Computed values

formula; symmetry; method; remark; result
Ga2InTl3C3; P-62m; MACE-MPA-0 (machine-learned potential); doubtful: it relaxed to a cell whose proportions differ from the given one's by over 8%; lowest optical phonon frequency at Γ (imaginary shown as negative) -105.3 cm⁻¹
ZnCdCl2Br2; Cm; DFT-LDA; -; lowest optical phonon frequency at Γ (imaginary shown as negative) 55.63 cm⁻¹
AlGaCu2O4; Pnnm; GGA-PBEsol; -; "lowest optical phonon frequency at Γ (imaginary shown as negative) 61.86 cm⁻¹; average electronic part of the relative permittivity 5.773; isotropically averaged refractive index n(λ → ∞) 2.403"
AgCo3; I4/mmm; EAM (force field); -; lowest optical phonon frequency at Γ (imaginary shown as negative) 140.4 cm⁻¹